Computed values

Crystal  Symmetry  System  Functional  Result
SrInVO<sub>5</sub>  No. 15  -  r2SCAN  E<sub>form</sub> -2.63 eV atom⁻¹
Zn<sub>3</sub>Si<sub>5</sub>C<sub>2</sub>N<sub>6</sub>  No. 217  -  r2SCAN  density ρ 4.49 g/cc; energy above the convex hull of competing phases 108 meV atom⁻¹; atomisation energy per atom 5.24 eV atom⁻¹
KBa2O(AsO4)  I4/mcm  (100) surface  r2SCAN  specific surface energy 0.60 J/m²
Ga9Al7O24  P1  -  r2SCAN  calculated band gap 4.19 eV